First-principles data

1. HfTiSi4 (F222), (001)-plane biaxial strain: -1.2%: MACE-MPA-0 (machine-learned potential) energy difference ΔE with respect to the unstrained lattice 4.613 meV/atom, mean in-plane stress σ∥ (positive = tensile) -4.117 GPa
2. Y3NiLiCuAl3 (P-62c), (0001) plane strained biaxially by +2.4%, remaining dimensions unchanged: CHGNet 0.3.0 (machine-learned potential) energy difference ΔE with respect to the unstrained lattice 10.33 meV/atom, mean in-plane stress σ∥ (positive = tensile) 3.364 GPa
3. Co3Al2 (P4/mmm), (001) plane strained biaxially by +1.5%, remaining dimensions unchanged: GGA-PBEsol energy difference ΔE with respect to the unstrained lattice 6.425 meV/atom, mean in-plane stress σ∥ (positive = tensile) 5.865 GPa
4. BaMgCu2P2 (P-3m1), (10-10)-plane biaxial strain: +3%: SevenNet-0 (machine-learned potential) energy difference ΔE with respect to the unstrained lattice 9.779 meV/atom, mean in-plane stress σ∥ (positive = tensile) 2.675 GPa
5. Co5Al6 (Immm), +1.6% uniaxial deformation along [100]: MEAM (force field) energy difference ΔE with respect to the unstrained lattice 2.473 meV/atom, tension-positive uniaxial stress 3.923 GPa
6. Ge3Si (P2_1/m), (001) plane strained biaxially by +2%, remaining dimensions unchanged: GGA-PBEsol energy difference ΔE with respect to the unstrained lattice 9.641 meV/atom, mean in-plane stress σ∥ (positive = tensile) 3.408 GPa
7. Co2NiAg3 (P3m1), (0001)-plane biaxial strain: +2%: MACE-MPA-0 (machine-learned potential) energy difference ΔE with respect to the unstrained lattice 9.106 meV/atom, mean in-plane stress σ∥ (positive = tensile) 4.648 GPa
8. scheelite-type ZrGeO4, (001) plane strained biaxially by -1.5%, remaining dimensions unchanged: PET-OMat-S (machine-learned potential) energy difference ΔE with respect to the unstrained lattice 8.469 meV/atom, mean in-plane stress σ∥ (positive = tensile) -8.690 GPa
9. rock-salt CdS (Fm-3m), (110)-plane biaxial strain: -4.5%: SevenNet-l3i5+D3(BJ) (machine-learned potential) energy difference ΔE with respect to the unstrained lattice 32.73 meV/atom, mean in-plane stress σ∥ (positive = tensile) -6.011 GPa
10. TiCrIrZn (F-43m), -2% uniaxial strain along [001]: PET-OMat-S (machine-learned potential) energy difference ΔE with respect to the unstrained lattice 2.675 meV/atom, tension-positive uniaxial stress -3.047 GPa
11. CdSn5O6, sheet, under an in-plane biaxial strain of -0.8%: GGA-PBEsol energy difference ΔE with respect to the unstrained lattice 1.120 meV/atom, average in-plane stress σ2D (+ tensile, − compressive) -0.454 N/m
12. Si2C3 (C2/m), +1% uniaxial strain along [100]: GFN1-xTB (tight binding) energy difference ΔE with respect to the unstrained lattice 1.009 meV/atom, tension-positive uniaxial stress 2.953 GPa
13. Ag5Te2Se (C2/c), (001)-plane biaxial strain: +2.4%: r²SCAN energy difference ΔE with respect to the unstrained lattice 4.628 meV/atom, mean in-plane stress σ∥ (positive = tensile) 1.069 GPa
14. AgCuCdSiTe4 (I-4), (001)-plane biaxial strain: +0.8%: r²SCAN energy difference ΔE with respect to the unstrained lattice 0.609 meV/atom, mean in-plane stress σ∥ (positive = tensile) 0.419 GPa
15. Ta4Au (Fmmm), (001) plane strained biaxially by +1.6%, remaining dimensions unchanged: EAM (force field) (remark: doubtful: it relaxed to a cell whose proportions differ from the given one's by over 8%) energy difference ΔE with respect to the unstrained lattice 10.57 meV/atom, mean in-plane stress σ∥ (positive = tensile) 5.635 GPa
16. Ba3V2O8 (R-3m), (0001)-plane biaxial strain: -2%: PET-OMat-S (machine-learned potential) energy difference ΔE with respect to the unstrained lattice 4.706 meV/atom, mean in-plane stress σ∥ (positive = tensile) -2.306 GPa